Relaxed structures from a DFT study of the reaction O-H* + B(NMe2)3 → O-B(NMe2)2* + HNMe2 (first ligand exchange) on hydroxylated α-Al2O3(0001), with 15.3 bridging OH per nm²

They can include metastable forms, forms that only their symmetry keeps from distorting, and reference structures, such as a clean host or a free molecule. Many lattices were held, and may come from another functional. Learned potentials proposed many of the starting structures, and made any amorphous part.

A slab (49 Al, 1 B, 4 C, 32 H, 2 N and 84 O atoms), relaxed in r2SCAN+rVV10 with the first 35 atoms held:
172
Lattice="12.5758 0 0 -6.2879 10.891 0 0 0 25" pbc="T T F"
Al 0.001 0 6
Al 8.085 1.556 6
Al 3.594 3.112 6
Al -0.897 4.668 6
Al 7.187 6.224 6
Al 2.696 7.78 6
Al -1.796 9.335 6
O 11.002 0.59 6.137
O 1.299 1.069 6.137
O 3.871 1.453 6.137
O 6.511 2.146 6.137
O 9.383 2.625 6.137
O -0.621 3.009 6.137
O 2.019 3.702 6.137
O 4.892 4.181 6.137
O 7.464 4.565 6.137
O -2.472 5.258 6.137
O 0.401 5.737 6.137
O 2.972 6.121 6.137
O 5.612 6.814 6.137
O -4.091 7.293 6.137
O -1.519 7.677 6.137
O 1.121 8.369 6.137
O 3.994 8.848 6.137
O 6.565 9.233 6.137
O -3.37 9.925 6.137
O -0.498 10.404 6.137
O 2.074 10.789 6.137
Al 5.391 1.038 7.002
Al 0.899 2.594 7.002
Al 8.984 4.149 7.002
Al 4.492 5.705 7.002
Al 0.001 7.261 7.002
Al -4.49 8.817 7.002
Al 3.594 10.373 7.002
Al 2.695 0.519 7.28
Al 10.78 2.073 7.277
Al 6.29 3.631 7.279
Al 1.799 5.189 7.279
Al -2.696 6.743 7.275
Al 5.39 8.299 7.281
Al 0.902 9.854 7.277
O 4.279 0.07 8.283
O 6.787 0.558 8.277
O 9.599 0.929 8.276
O -0.21 1.622 8.273
O 2.299 2.121 8.286
O 5.111 2.491 8.287
O 7.867 3.175 8.279
O 10.374 3.67 8.266
O 0.622 4.048 8.284
O 3.383 4.728 8.284
O 5.888 5.219 8.279
O 8.696 5.598 8.274
O -1.12 6.291 8.269
O 1.397 6.786 8.275
O 4.206 7.148 8.279
O 6.974 7.849 8.273
O -3.091 8.341 8.273
O -0.281 8.713 8.282
O 2.471 9.398 8.279
O 4.993 9.895 8.271
O -4.77 10.271 8.276
Al -0.912 4.665 9.137
Al 7.187 6.225 9.145
Al 0.002 0 9.151
Al 8.09 1.549 9.15
Al 3.603 3.11 9.156
Al 2.698 7.78 9.165
Al -1.798 9.336 9.15
Al 5.396 1.03 9.611
Al 0.895 2.597 9.609
Al 8.974 4.145 9.605
Al 4.495 5.711 9.613
Al -0.012 7.275 9.592
Al -4.49 8.82 9.605
Al 3.596 10.364 9.61
O -0.645 3.23 10.419
O 0.182 5.655 10.432
O 5.82 6.705 10.437
O 3.8 8.733 10.435
O 8.361 0.111 10.459
O 11.193 0.479 10.455
O 1.123 0.975 10.465
O 3.876 1.68 10.466
O 6.699 2.027 10.466
O 9.19 2.513 10.459
O 2.237 3.605 10.492
O 4.696 4.09 10.516
O 7.461 4.785 10.463
O -2.296 5.14 10.456
O 2.949 6.302 10.453
O 8.308 7.186 10.45
O -1.524 7.901 10.456
O 1.305 8.205 10.506
O 6.575 9.471 10.45
O -3.177 9.814 10.462
O -0.671 10.288 10.469
Al 1.712 5.2 11.301
Al 2.705 0.512 11.384
Al 10.778 2.07 11.373
Al 6.31 3.624 11.381
Al -2.697 6.733 11.377
Al 5.404 8.323 11.378
Al 0.924 9.823 11.387
Al -0.011 0.038 11.727
Al 8.065 1.561 11.721
Al 3.582 3.113 11.74
Al -0.924 4.671 11.707
Al 7.162 6.263 11.707
Al -1.805 9.343 11.715
Al 2.71 7.723 11.766
O 0.637 4.18 12.431
O 4.304 7.394 12.457
O 6.953 0.416 12.617
H 4.847 0.582 12.635
O 9.608 1.099 12.555
O -0.417 1.57 12.607
O 2.468 1.999 12.621
H 0.308 2.222 12.606
O 5.138 2.642 12.556
O 7.661 3.092 12.625
O -2.05 3.554 12.598
O 6.031 5.121 12.609
O 8.696 5.765 12.559
O -1.323 6.2 12.605
H -0.599 6.848 12.641
O 6.8 7.789 12.603
O -2.936 8.217 12.6
H 7.568 8.386 12.623
O -0.265 8.838 12.576
O 2.273 9.28 12.615
O 5.142 9.817 12.585
H 3.064 9.851 12.649
O -4.752 10.448 12.556
O -2.202 10.867 12.623
H 8.426 3.696 12.653
H 4.246 5.08 12.776
O 1.854 6.449 12.798
O 3.369 4.634 12.919
H 7.381 0.125 13.428
H 2.853 1.679 13.441
H -1.644 3.268 13.422
H 0.879 4.379 13.416
H 6.439 4.848 13.437
H 4.326 7.061 13.401
H -2.555 7.934 13.435
H 5.44 9.442 13.418
H 9.799 1.33 13.465
H 5.366 2.795 13.473
H 8.856 6.041 13.463
H -0.118 9.145 13.472
H -4.596 10.668 13.475
B 2.542 5.661 13.819
N 1.53 4.85 14.659
N 3.59 6.417 14.662
H 2.453 8.179 14.686
H 0.271 6.514 14.779
H 2.839 3.249 14.989
H 4.736 4.703 15.069
C 3.119 7.616 15.342
C 1.957 3.705 15.441
C 0.512 5.62 15.355
H 1.162 2.944 15.477
H -0.412 5.033 15.461
C 4.45 5.647 15.541
H 3.97 8.266 15.593
H 5.369 6.21 15.758
H 2.595 7.389 16.284
H 0.832 5.918 16.365
H 2.205 3.971 16.48
H 3.976 5.408 16.507

A slab (49 Al, 1 B, 4 C, 32 H, 2 N and 84 O atoms), relaxed in r2SCAN+rVV10 with the first 35 atoms held:
172
Lattice="12.5758 0 0 -6.2879 10.891 0 0 0 25" pbc="T T F"
Al 0.001 0 6
Al 8.085 1.556 6
Al 3.594 3.112 6
Al -0.897 4.668 6
Al 7.187 6.224 6
Al 2.696 7.78 6
Al -1.796 9.335 6
O 11.002 0.59 6.137
O 1.299 1.069 6.137
O 3.871 1.453 6.137
O 6.511 2.146 6.137
O 9.383 2.625 6.137
O -0.621 3.009 6.137
O 2.019 3.702 6.137
O 4.892 4.181 6.137
O 7.464 4.565 6.137
O -2.472 5.258 6.137
O 0.401 5.737 6.137
O 2.972 6.121 6.137
O 5.612 6.814 6.137
O -4.091 7.293 6.137
O -1.519 7.677 6.137
O 1.121 8.369 6.137
O 3.994 8.848 6.137
O 6.565 9.233 6.137
O -3.37 9.925 6.137
O -0.498 10.404 6.137
O 2.074 10.789 6.137
Al 5.391 1.038 7.002
Al 0.899 2.594 7.002
Al 8.984 4.149 7.002
Al 4.492 5.705 7.002
Al 0.001 7.261 7.002
Al -4.491 8.817 7.002
Al 3.594 10.373 7.002
Al 2.697 0.517 7.276
Al 10.779 2.075 7.277
Al 6.29 3.631 7.278
Al 1.796 5.19 7.281
Al -2.693 6.742 7.278
Al 5.389 8.298 7.279
Al 0.899 9.854 7.279
O 4.275 0.066 8.277
O 6.787 0.56 8.275
O 9.599 0.933 8.278
O -0.215 1.625 8.278
O 2.296 2.116 8.273
O 5.105 2.486 8.273
O 7.872 3.177 8.279
O 10.385 3.668 8.274
O 0.615 4.047 8.281
O 3.374 4.741 8.284
O 5.889 5.226 8.271
O 8.703 5.597 8.274
O -1.106 6.286 8.281
O 1.402 6.783 8.285
O 4.203 7.152 8.288
O 6.969 7.845 8.276
O -3.095 8.339 8.27
O -0.278 8.711 8.277
O 2.478 9.404 8.28
O 4.992 9.895 8.272
O -4.774 10.268 8.274
Al 0 0 9.14
Al 3.594 3.114 9.137
Al 7.187 6.218 9.143
Al 8.085 1.552 9.154
Al -0.897 4.667 9.152
Al 2.693 7.788 9.165
Al -1.793 9.331 9.152
Al 5.391 1.034 9.605
Al 0.901 2.599 9.602
Al 8.986 4.145 9.604
Al 4.481 5.709 9.611
Al 0.006 7.267 9.616
Al -4.489 8.814 9.599
Al 3.586 10.376 9.607
O 4.715 4.068 10.441
O 8.297 7.181 10.448
O -1.534 7.896 10.433
O 6.566 9.455 10.449
O 8.359 0.126 10.461
O 11.187 0.477 10.462
O 1.108 0.964 10.459
O 3.862 1.676 10.456
O 6.698 2.036 10.458
O 9.203 2.521 10.467
O -0.611 3.23 10.466
O 2.199 3.589 10.464
O 7.467 4.787 10.454
O -2.275 5.132 10.454
O 0.238 5.649 10.501
O 2.963 6.355 10.507
O 5.799 6.695 10.459
O 1.317 8.254 10.481
O 3.814 8.748 10.454
O -3.188 9.81 10.456
O -0.692 10.301 10.457
Al 2.691 0.507 11.361
Al 10.787 2.074 11.383
Al 6.296 3.624 11.374
Al 1.817 5.201 11.438
Al -2.692 6.736 11.354
Al 5.403 8.295 11.368
Al 0.888 9.859 11.406
Al 8.07 1.575 11.725
Al 3.587 3.118 11.68
Al -0.89 4.673 11.723
Al 7.17 6.238 11.709
Al 2.69 7.817 11.747
Al -1.811 9.357 11.727
Al 6.258 10.887 11.703
H -0.582 6.847 12.537
O 4.258 7.356 12.547
O -0.278 8.942 12.534
O -4.766 10.446 12.545
O 4.039 0.009 12.608
O 6.925 0.469 12.586
H 4.815 0.598 12.641
O 9.619 1.105 12.565
O -0.416 1.513 12.629
H 0.421 1.997 12.608
O 2.399 2.047 12.61
O 5.11 2.652 12.554
O 7.667 3.104 12.619
O -2.008 3.549 12.617
H 8.413 3.729 12.638
O 0.643 4.372 12.648
O 3.198 4.631 12.556
O 6.044 5.106 12.597
H 3.947 5.246 12.563
O 8.714 5.759 12.552
O -1.322 6.22 12.566
O 6.787 7.766 12.609
O -2.951 8.219 12.586
H 7.558 8.361 12.619
O 2.296 9.354 12.616
O 5.155 9.768 12.609
H 3.033 9.989 12.627
O 1.682 6.741 12.844
H 1.07 3.593 13.013
H 7.19 0.135 13.447
H 2.806 1.73 13.424
H -1.602 3.271 13.443
H 6.449 4.812 13.419
H 4.388 7.68 13.439
H -2.564 7.942 13.422
H 0.027 8.52 13.392
H 5.581 9.472 13.419
H 9.769 1.362 13.475
H 5.264 2.926 13.459
H 8.874 6.046 13.452
H -4.577 10.643 13.462
H 4.241 5.898 14.209
B 1.564 6.833 14.21
H -1.075 6.343 14.813
N 0.48 7.757 14.756
C 3.723 5.647 15.123
H -1.574 8.026 15.101
H 1.895 9.267 15.091
H 3.662 4.552 15.193
N 2.409 6.262 15.215
C -0.785 7.278 15.289
H 0.215 9.723 15.435
C 0.954 8.911 15.513
H 4.33 6.001 15.968
H -0.766 7.142 16.383
C 1.979 6.171 16.603
H 1.095 8.699 16.584
H 0.954 6.495 16.738
H 2.045 5.127 16.938
H 2.627 6.765 17.262
